Calculated properties

Within PBE0-D3(BJ)//ωB97X-D3(BJ), the gas-phase dissociative electron attachment e⁻ + Ru(CO)3(NH3) → Ru(CO)3⁻ + NH3 (remark: not checked against measurements) is found to have a thermochemical threshold Eth(0 K) of -0.36 eV.

Within PBEsol ΔSCF on r²SCAN geometries, a Zr atom (bonded to 1 H at 1.91 Å and 7 O at 2.11 to 2.44 Å; bonded to the added H; 2.8 Å into the orthorhombic Hf0.5Zr0.5O2 from the electrode's outer plane that the polarization points away from) at interstitial H (2.2 Å into the orthorhombic Hf0.5Zr0.5O2 from the electrode's outer plane that the polarization points away from) in a stack of orthorhombic Hf0.5Zr0.5O2 sandwiched between two TiN(111) electrodes with 5.6 extra O/nm² (remark: atoms' shifts narrowly missed their lab check; one small model of the interface; the oxide has a head-to-head domain wall; a final state screened by an electron from the metal, up to 1 eV under the poorly screened one; the oxide's binding energies are probably too high) is found to have a Zr 3d binding energy relative to gas-phase ZrF4 (solid referenced to the Fermi level, gas to the vacuum level) of -9.04 eV.

Cu4Zr3Ge2 [P-62m] (cell and coordinates from the r²SCAN meta-GGA) was studied in r²SCAN + Boltzmann transport with a constant mean free path (remark: not checked against measurements), where its orbital MR (B ⊥ I, Bλ = 100 T nm, three-axis average) equals 2.2 %, its orbital MR (B ⊥ I, Bλ = 1000 T nm, three-axis average) equals 73 %, its longitudinal Lorentz-force magnetoresistance Δρ/ρ0 (three-axis mean, B × mean free path = 100 T nm) equals 0.79 % and its longitudinal Lorentz-force magnetoresistance Δρ/ρ0 (three-axis mean, B × mean free path = 1000 T nm) equals 10 %.

Within r²SCAN+rVV10, t-HfO2:Ba (P42/nmc) with 3.12% Ba on the cation sublattice and 1.56% charge-compensating V_O on the O sublattice (Hf31BaO63 SQS supercell, one configuration, matched to the polar phase's (111) plane at +2% biaxial strain, own lowest-energy orientation) (remark: this method missed its lab check; the tetragonal cell is distorted, and is tetragonal only on average) is found to have a film energy relative to the polar orthorhombic phase (Pca2_1) film of 42.5 meV per formula unit.

Within r2SCAN meta-GGA, the self-trapped-hole peroxide state (q = +2) in a-In-Ga-Zn-O with In:Ga:Zn = 5:1:3 (avg. of sites at the VB top, EF at the CB bottom, vs. perfect film) (remark: a learned potential made the glass; not checked against measurements, and a related check on crystals missed) is found to have an E_f (q = +2) of 2.27 eV.

An O atom (bonded to 1 Ga and 2 Zn; 3.08 Å from the defect) at an O vacancy holding one H (charge +1; as H on metal; the missing O was bonded to 2 In and 2 Ga; nearest metals Ga at 1.9 Å, In at 2.2 Å, Ga at 2.6 Å, In at 2.8 Å and In at 3.5 Å) in a-InGaZnO4 obtained at a quenching rate of 270 K ps⁻¹ was studied in r2SCAN meta-GGA (remark: not checked against measurements; a learned potential made the glass; without the cell's charged background, about 0.2 eV higher per unit of positive charge; with the core hole its sign may differ), where its initial-state ΔBE(O 1s) vs. the O mean in the defect-free film equals -0.65 eV and its initial-state O 1s core-level binding energy shift relative to the same atom in the defect-free structure equals -0.17 eV.

Within HSE06 on r²SCAN geometries (VASP), Te on Si's site at the coherent twin boundary on (111) in elemental silicon [Fd-3m] (charge state 0) (remark: not checked against measurements) is found to have an E_seg at the site nearest the fault plane, negative for binding of 0.011 eV and a segregation energy at the lowest-energy site near the fault (negative = bound) of -0.142 eV.

Within CCSD(T) with measured sublimation enthalpies and rev-vdW-DF2's formation energy of the solid, the reaction Ti(N(CH3)2)4(g) + 4 SiH3Cl(g) → TiSi2(s) + 4 CH3NCH2(g) + 2 SiCl2(g) + 8 H2(g) is found to have an enthalpy of reaction at 298 K of 6.65 eV.